Task: estimate the PBEsol result for BaSrBi2B2S8 (space group Cm) (remark: doubtful: the cell and its end members may not have kept one structure).
Answer: energy of mixing from BaBiBS4 and SrBiBS4 in the C2/m structure 1.417 meV/atom